Calculations on Cu on Ga's site next to S on As's site in zinc-blende GaAs (F-43m) (charge -1) with DFT-r2SCAN (remark: such values missed their lab check; one k-point can split like atoms by about 0.3 eV) yield an initial-state contribution to the As 3d XPS binding-energy shift from the pristine crystal, averaged over 3 atoms 3.0 Å from the defect centre of -0.70 eV and an initial-state contribution to the As 3d XPS binding-energy shift from the pristine crystal, averaged over 3 atoms 5.0 Å from the defect centre of -0.08 eV.